{"compound": "K-doped m-ZrO2 (P21/c), 6.25 cat% K, with 4.69% compensating O vacancies", "system": "stress-free, one quasi-random Zr30K2O61 cell", "method": "r2SCAN+rVV10", "remark": "not checked against measurements", "smallest pseudocubic lattice constant [Å]": 5.116, "intermediate axis length of the pseudocubic unit cell [Å]": 5.250, "max(apc, bpc, cpc) [Å]": 5.326}
{"compound": "tetragonal (P42/nmc) ZrO2 doped with 18.8 at.% Ge (cation basis)", "system": "stress-free, one quasi-random Zr26Ge6O64 cell", "method": "r2SCAN", "remark": "not checked against measurements; the tetragonal cell is distorted, and is tetragonal only on average; the atoms moved further after the cell was relaxed, which leaves some stress", "smallest pseudocubic lattice constant [Å]": 5.032, "intermediate axis length of the pseudocubic unit cell [Å]": 5.033, "max(apc, bpc, cpc) [Å]": 5.262}
{"compound": "dual cation-doped m-HfO2 (P21/c) with La on 12.5% and Ge on 6.25% of cation sites and charge-compensating vacancies on 3.12% of O sites", "system": "stress-free, one quasi-random Hf26La4Ge2O62 cell", "method": "HSE06", "remark": "not checked against measurements; the monoclinic phase is strongly distorted", "smallest pseudocubic lattice constant [Å]": 5.174, "intermediate axis length of the pseudocubic unit cell [Å]": 5.174, "max(apc, bpc, cpc) [Å]": 5.383}
{"compound": "Al-doped m-HfO2 (P21/c), 6.25 cat% Al, with 1.56% compensating O vacancies", "system": "stress-free, one quasi-random Hf30Al2O63 cell", "method": "HSE06", "remark": "not checked against measurements", "smallest pseudocubic lattice constant [Å]": 5.122, "intermediate axis length of the pseudocubic unit cell [Å]": 5.138, "max(apc, bpc, cpc) [Å]": 5.300}
{"compound": "tetragonal (P42/nmc) ZrO2 with Si on 6.25% of the cation sites", "system": "clamped to the polar phase's (111) plane at 0% biaxial strain, in its own lowest orientation, one quasi-random Zr30Si2O64 cell", "method": "r2SCAN", "remark": "not checked against measurements", "smallest pseudocubic lattice constant [Å]": 5.075, "intermediate axis length of the pseudocubic unit cell [Å]": 5.084, "max(apc, bpc, cpc) [Å]": 5.268}
{"compound": "La-doped m-ZrO2 (P21/c), 6.25 cat% La, with 1.56% compensating O vacancies", "system": "clamped to the polar phase's (001) plane at 0% biaxial strain, in its own lowest orientation, one quasi-random Zr30La2O63 cell", "method": "r2SCAN+rVV10", "remark": "not checked against measurements", "smallest pseudocubic lattice constant [Å]": 5.087, "intermediate axis length of the pseudocubic unit cell [Å]": 5.291, "max(apc, bpc, cpc) [Å]": 5.300}
{"compound": "Bi-doped m-HfO2 (P21/c), 6.25 cat% Bi, with 1.56% compensating O vacancies", "system": "stress-free, one quasi-random Hf30Bi2O63 cell", "method": "r2SCAN", "remark": "not checked against measurements", "smallest pseudocubic lattice constant [Å]": 5.130, "intermediate axis length of the pseudocubic unit cell [Å]": 5.220, "max(apc, bpc, cpc) [Å]": 5.309}
{"compound": "tetragonal (P42/nmc) ZrO2:Zn with Zn at a cation-site fraction of 3.12% and compensating V_O at an O-site fraction of 1.56%", "system": "clamped to the polar phase's (111) plane at -2% biaxial strain, in its own lowest orientation, one quasi-random Zr31ZnO63 cell", "method": "PBEsol", "remark": "not checked against measurements", "smallest pseudocubic lattice constant [Å]": 5.059, "intermediate axis length of the pseudocubic unit cell [Å]": 5.060, "max(apc, bpc, cpc) [Å]": 5.181}